Simulation summary

| formula | space group | system | theory | remark | result | experiment |
|---|---|---|---|---|---|---|
| TaNbO5 | Pm | +1.5% uniaxial strain along [001] | DFT-PBE | doubtful | electron effective mass 0.65 m_e | - |
| ScBa2NbO6 | #123 | +1.5% equibiaxial strain in (001) | DFT-PBEsol | doubtful | electron effective mass 0.45 m_e | - |
| LaIrSi3 | #107 | - | vdW-DF-cx | - | calculated VBM–CBM gap 0.00 eV | band gap = 0 eV (a metal, no gap) |
| AuAg2CuIn | #160 | - | r2SCAN+rVV10 | doubtful: it includes the strain energy of another functional's geometry | formation energy per atom 0.07 eV per atom | - |
| Nb8Ni2SnSi | P422 | +0.75% biaxial strain in the (110) plane | PET-MAD-S 1.6 (machine-learned potential) | - | E_strain 1.585 meV per atom; mean in-plane normal stress in the tension-positive convention 1.999 GPa | - |
| Si4C3Ge | #25 | - | DFT (LDA) | - | mean atomic volume 13.1 A^3/atom | - |
| NbZrTa2Si8 | #38 | - | DFT-PBEsol | - | density of states within about 0.4 eV of the Fermi energy 0.413 states/eV per atom | - |
| NiZnSe2 | R-3m | -2.4% biaxial strain in the (0001) plane | DFT-r2SCAN | - | calculated VBM–CBM gap 0.00 eV | - |